Calculated properties

Q: What does DFT (LDA) give for ordered Mg₀.₅Cd₀.₅Se(112̄0) surface (space group R3̄m) (7.9-Å-thick slab) (remark: doubtful: it includes the strain energy of another functional's geometry)?
A: The E_surf is 0.70 J m⁻².

Task: estimate the hybrid DFT (HSE06) result for the (101) surface of PtGaSi (space group P4/nmm) (10.1 Å film) (remark: doubtful: it includes the strain energy of another functional's geometry).
Answer: E_surf 1.03 J m⁻²

Q: What does PBEsol+U give for MgCu₂SiSe₃Te(010) surface (space group Cm) (8.2-Å-thick slab) (remark: doubtful: it includes the strain energy of another functional's geometry)?
A: The E_surf is 0.52 J m⁻².

Task: estimate the HISS result for MnCo₄Ge₆(001) surface (space group I4̄2m) (12.8-Å-thick slab) (remark: doubtful: it includes the strain energy of another functional's geometry).
Answer: E_surf 1.16 J m⁻²

Task: estimate the DFT (r2SCAN) result for the (100) surface of HgP2 (space group Pna21) (9.8 Å film).
Answer: E_surf 0.38 J m⁻²

Q: What does SevenNet-l3i5 (machine-learned potential) give for the (010) surface of Mn2GeO4 (space group Pbam) (4.6 Å film) (remark: not the ground state)?
A: The E_surf is 0.99 J m⁻².

Q: What does MACE-MPA-0 (machine-learned potential) give for In₂SbSe(110) surface (space group P4/mmm) (5.9-Å-thick slab)?
A: The E_surf is 0.19 J m⁻².

Q: What does DFT-PBEsol give for RbTiSe₂(001) surface (space group C2/c) (8.3-Å-thick slab)?
A: The E_surf is 0.65 J m⁻².

Q: What does DFT (r2SCAN) give for the (11-20) surface of MnPbTeO6 (space group P312) (10.2 Å film) (remark: not the ground state)?
A: The E_surf is 1.13 J m⁻².

Task: estimate the DFT-PBEsol result for the (101) surface of Mg3IrAu2 (space group P4/mmm) (15.0 Å film).
Answer: E_surf 1.53 J m⁻²

Q: What does DFT-PBEsol give for the (10-10) surface of Ta2NbP3 (space group R32) (9.9 Å film)?
A: The E_surf is 2.79 J m⁻².

Task: estimate the hybrid DFT (HSE06) result for Co₂Sb₃(112̄0) surface (space group R3̄c) (9.6-Å-thick slab) (remark: doubtful: it includes the strain energy of another functional's geometry).
Answer: E_surf 1.16 J m⁻²

Q: What does DFT (r2SCAN) give for the (100) surface of Al4PAs2Sb (space group I-42m) (8.6 Å film)?
A: The E_surf is 1.19 J m⁻².

Task: estimate the BEEF-vdW result for Ti₂Ru(010) surface (space group Cmcm) (6.6-Å-thick slab) (remark: doubtful: it includes the strain energy of another functional's geometry).
Answer: E_surf 2.39 J m⁻²

Q: What does SevenNet-0 (machine-learned potential) give for Sr₂PtZn(010) surface (space group P2₁/m) (8.8-Å-thick slab)?
A: The E_surf is 0.44 J m⁻².

Q: What does rigid-ion Morse (force field) give for MgZn₂O₃(101̄0) surface (space group P3̄m1) (10.4-Å-thick slab)?
A: The E_surf is 2.81 J m⁻².

Task: estimate the DFT (r2SCAN) result for ordered Cd₀.₈Hg₀.₂S₀.₈Te₀.₂(010) surface (space group Cm) (8.4-Å-thick slab).
Answer: E_surf 0.35 J m⁻²

Q: What does DFT (LDA) give for ordered Cd₀.₅Hg₀.₅Te(001) surface (space group Pnma) (12.1-Å-thick slab) (remark: doubtful: it includes the strain energy of another functional's geometry)?
A: The E_surf is 0.36 J m⁻².

Task: estimate the hybrid DFT (HSE06) result for ordered Hg₀.₆Zn₀.₄Te(112̄0) surface (space group R3m) (6.7-Å-thick slab).
Answer: E_surf 0.18 J m⁻²

Task: estimate the PET-MAD-S 1.6 (machine-learned potential) result for the (100) surface of HfAgGe2 (space group P4/nmm) (7.7 Å film).
Answer: E_surf 1.63 J m⁻²

Q: What does DFT (r2SCAN) give for LaNi₄Si₂(101) surface (space group I4/mcm) (12.8-Å-thick slab)?
A: The E_surf is 1.61 J m⁻².

Task: estimate the MACE-MPA-0 (machine-learned potential) result for the (110) surface of Ca4AgCuN2 (space group Amm2) (5.7 Å film).
Answer: E_surf 0.80 J m⁻²

Q: What does DFT-PBEsol give for NiBiO₄(110) surface (space group I4₁md) (9.5-Å-thick slab)?
A: The E_surf is 0.68 J m⁻².

Q: What does hybrid DFT (HSE06) give for ordered In₀.₅Al₁.₅NP(112̄0) surface (space group P3m1) (7.0-Å-thick slab) (remark: doubtful: it includes the strain energy of another functional's geometry)?
A: The E_surf is 0.07 J m⁻².

Q: What does optPBE-vdW give for CaFeCoC₂(100) surface (space group I4̄m2) (10.2-Å-thick slab) (remark: doubtful: it includes the strain energy of another functional's geometry)?
A: The E_surf is 2.10 J m⁻².

Q: What does PET-OMat-S (machine-learned potential) give for ordered PbS₀.₅Se₀.₂₅Te₀.₂₅(100) surface (space group C2/m) (14.0-Å-thick slab)?
A: The E_surf is 0.35 J m⁻².

Q: What does PET-OMat-S (machine-learned potential) give for the (110) surface of CoCrO4 (space group Cmcm) (4.5 Å film)?
A: The E_surf is 0.43 J m⁻².

Q: What does hybrid DFT (HSE06) give for the (010) surface of Sc6Ir5Pt (space group Cmmm) (13.3 Å film) (remark: doubtful: it includes the strain energy of another functional's geometry)?
A: The E_surf is 2.20 J m⁻².

Q: What does WC give for paramontroseite VO₂(100) surface (space group Pnma) (9.3-Å-thick slab) (remark: doubtful: it includes the strain energy of another functional's geometry)?
A: The E_surf is 0.60 J m⁻².

Task: estimate the PET-MAD-S 1.6 (machine-learned potential) result for Ta₂NbAl₂(101) surface (space group P4/mbm) (12.4-Å-thick slab).
Answer: E_surf 2.70 J m⁻²

Task: estimate the DFT (LDA) result for the (11-20) surface of Li2BaCaP2 (space group P-3m1) (11.0 Å film) (remark: doubtful: it includes the strain energy of another functional's geometry).
Answer: E_surf 0.83 J m⁻²

Q: What does SevenNet-l3i5 (machine-learned potential) give for CuNi₃Sn₂Sb(010) surface (space group Cm) (6.0-Å-thick slab)?
A: The E_surf is 1.03 J m⁻².